Calculated properties

Formula	Space group	Functional	Remark	ΔEf [eV/atom]
TaAsSe	#129	DFT-HSE06	doubtful: it includes the strain energy of another functional's geometry	-0.27
Ni4Mo3WS16	#5	DFT-r2SCAN	-	-0.43
CuAsSeTe	#166	rev-vdW-DF2	-	-0.01
Zr6O2N	P-31m	SevenNet-0 (machine-learned potential)	-	-1.55
TiAlPt10P2	I4/mmm	DFT-PBEsol	-	-0.68
Zn3SnHg2S6	P1	DFT-r2SCAN	-	-0.56
Cr2AlC	#160	r²SCAN+rVV10	-	-0.08
Sc5PdGe4	#123	DFT-PBEsol	-	-0.73